Simulation summary

According to DFT-r2SCAN, NiPt9Ga2 [P4/mmm] has a Ni spin moment magnitude (with SOC) of 1.08 Bohr magnetons.
At the DFT-r2SCAN level, ScCo4Sn6 [I-42m, no. 121] shows a Co spin moment magnitude (with SOC) of 0.39 Bohr magnetons and a net spin magnetisation including spin-orbit coupling of 1.47 μB per formula unit.
According to DFT-r2SCAN, Bi7Ru3O18 [Cm] has a Ru spin moment magnitude (with SOC) of 1.23 Bohr magnetons.
At the DFT-r2SCAN level, HfZrFe4 [F-43m, no. 216] shows a Hf spin moment magnitude (with SOC) of 0.60 Bohr magnetons, a Zr spin moment magnitude (with SOC) of 0.69 Bohr magnetons, a Fe spin moment magnitude (with SOC) of 2.48 Bohr magnetons and a net spin magnetisation including spin-orbit coupling of 7.24 μB per formula unit.
According to r²SCAN+U, KNpVCl6 [P-31c, no. 163] has a Np spin moment magnitude (with SOC) of 3.58 Bohr magnetons, a V spin moment magnitude (with SOC) of 2.51 Bohr magnetons and a net spin magnetisation including spin-orbit coupling of 6.87 μB per formula unit.
According to DFT-r2SCAN, Li2YPuO6 [R-3] has a Pu spin moment magnitude (with SOC) of 1.07 Bohr magnetons.
At the r²SCAN+rVV10 level, Cm(NO3)(SO4)·3H2O [P21/m] shows a Cm-site μ_spin magnitude (incl. SO coupling) of 6.32 Bohr magnetons.
At the r²SCAN+U level, CeU2O6 [P-3m1, no. 164] shows a Ce spin moment magnitude (with SOC) of 0.60 Bohr magnetons, a U spin moment magnitude (with SOC) of 1.37 Bohr magnetons and a net spin magnetisation including spin-orbit coupling of 3.79 μB per formula unit.
According to r²SCAN+rVV10, Rb2Sc2PaTe6 [C2/m, no. 12] has a Pa spin moment magnitude (with SOC) of 0.95 Bohr magnetons and a net spin magnetisation including spin-orbit coupling of 0.93 μB per formula unit.
According to DFT-r2SCAN, RuAuZn2 [P4/mmm, no. 123] has a Ru spin moment magnitude (with SOC) of 0.27 Bohr magnetons and a net spin magnetisation including spin-orbit coupling of 0.29 μB per formula unit.
According to DFT-r2SCAN, RhPt5 [Cmmm] has a Rh spin moment magnitude (with SOC) of 0.90 Bohr magnetons, a Pt spin moment magnitude (with SOC) of 0.35 Bohr magnetons and a net spin magnetisation including spin-orbit coupling of 2.56 μB per formula unit.
According to DFT-r2SCAN, W4FeIr5 [P4/mmm, no. 123] has a Fe spin moment magnitude (with SOC) of 3.23 Bohr magnetons.
At the r²SCAN+rVV10 level, C15H17FeI2N2O3 [P-1, no. 2] shows a Fe spin moment magnitude (with SOC) of 3.77 Bohr magnetons.
According to r²SCAN+rVV10, Mn2ZrTe4 [C2/m] has a Mn spin moment magnitude (with SOC) of 4.27 Bohr magnetons.
At the r²SCAN+rVV10 level, RbLi2PuCl6 [R-3, no. 148] shows a Pu spin moment magnitude (with SOC) of 4.54 Bohr magnetons and a net spin magnetisation including spin-orbit coupling of 4.86 μB per formula unit.
At the DFT-r2SCAN level, Hf5VRu4 [P4/mmm] shows a V spin moment magnitude (with SOC) of 2.36 Bohr magnetons.